Task: estimate the rev-vdW-DF2 result for the band of the symmetric C-H stretch of CH2 bonded to C and N (the lower in wavenumber of 2 such; one mode per cell) at the reacting site after the step Hf(NEtMe)4 → Hf(NEtMe)3* + NEtMe* on clean silicon (100) surface with p(2×2) dimer buckling (1.2 nm² cell) (remark: the product may have lower forms).
Answer: harmonic wavenumber 2835 cm-1

Q: What does DFT-PBEsol give for the band of the Si-H stretch of SiH2 bonded to two O (2 modes per cell) at the reacting site after the step O-SiH3* + H2O → O-SiH2(OH)* + H2 (earlier: SiH3(NiPr2) binds at O-H and loses NiPr2 as HNiPr2) on α-cristobalite SiO₂(101) surface with 4.9 single silanol groups per nm² (1.6 nm² cell) (remark: such values missed their lab check in r2SCAN+rVV10; the product may have lower forms)?
A: The harmonic wavenumber (intensity-weighted mean) is 2190 cm-1.